First-principles data

We ran r²SCAN+U on Ag3FeV2O8 (C2/c) and found that its energy of formation is -1.6 eV/atom.
When monoclinic Ba2YFeO5 (P21/c, monoclinic) is calculated with r²SCAN+U, the energy of formation is -3.0 eV/atom.
We ran r²SCAN+U on orthorhombic Ca(VO)2(PO4)2 (Fdd2, orthorhombic) and found that its energy of formation is -2.7 eV/atom.
When monoclinic CoInTiS3 (P21/m, monoclinic) is calculated with r²SCAN+rVV10, the energy of formation is -0.9 eV/atom.
When monoclinic CdSe2O5 (C2/c, monoclinic) is calculated with r2SCAN, the energy of formation is -1.0 eV/atom. In the lab, CdSe2O5 (phase not stated) shows a formation enthalpy of -828 kJ/mol (298.15 K).
We ran r²SCAN+U on monoclinic Ni(BF4)F (C2/c, monoclinic) and found that its energy of formation is -2.7 eV/atom.
We ran r2SCAN on orthorhombic Sr2GeO4 (Pnma, orthorhombic) and found that its energy of formation is -2.7 eV/atom.
We ran r2SCAN on GaV3O9 (C2/c) and found that its energy of formation is -2.4 eV/atom.